Ba2Hg3Tl3 (R3m) by DFT-r2SCAN -> D_calc 9.98 g cm⁻³, E_compound − E_competing phases 23 meV per atom, cohesion energy 1.89 eV per atom, density of states at the Fermi energy 0.52 per eV per atom
Tm2Cr2C3 (C2/m) by DFT-r2SCAN -> D_calc 8.75 g cm⁻³, E_compound − E_competing phases -22 meV per atom, density of states at the Fermi energy 0.36 per eV per atom